DFT results

[r2SCAN+U] MnAlF7 (Pmmn): mean voltage with Li down to 1.5 V = 3.38 V, capacity for Li down to 1.5 V = 499 mAh/g, change of volume with Li down to 1.5 V = -7 %
[r2SCAN] ScHfPt6 (R-3m): shear modulus = 95 GPa, Young's modulus = 251 GPa
[r2SCAN+U] MgMnScO4 (P31m) (remark: the magnetic order is undecided): net moment = 0.19 μB per atom
[r2SCAN+U] Pt2CrTiO6 (P2/m): energy of formation = -1.76 eV per atom
[HSE06] RbK2LiGe3Si (Pmn21): computed band gap = 1.74 eV
[r2SCAN+rVV10] Zr2SnSe6 (P-31m): net moment = 0.00 μB per atom
[r2SCAN] LaYCrO6 (P1): energy of formation = -3.00 eV per atom
[r2SCAN] Nb3Fe3C (Fd-3m): density = 8.01 g/cm³, energy above competing phases = 3 meV/atom, cohesive energy = 6.11 eV/atom, states at Fermi level = 0.50 per eV per atom
[r2SCAN+rVV10] Na2Si2O5·10H2O (C2): density = 1.93 g/cm³, energy above competing phases = 30 meV/atom, cohesive energy = 4.03 eV/atom
[r2SCAN+rVV10] La3RuAs5 (Cmce), nonmagnetic calculation: density = 6.58 g/cm³, cohesive energy = 5.12 eV/atom, states at Fermi level = 0.406 per eV per atom
[r2SCAN] Ba2NiAlN3 (Cmcm): net moment = 0.00 μB per atom
[r2SCAN] CaMgCoSnS4 (P21/m): volume = 21.8 Å³ per atom
[r2SCAN+rVV10] MgHg7Te8 (P-4m2): bulk modulus = 42 GPa
[r2SCAN+rVV10] MgNiGe3As4 (P21): energy of formation = -0.16 eV per atom
[r2SCAN] LiFe3Pd4Al8 (Pm-3m): shear modulus = 73 GPa, Young's modulus = 186 GPa
[r2SCAN+rVV10] MgMn2Rh2P4 (P21/m): volume = 14.8 Å³ per atom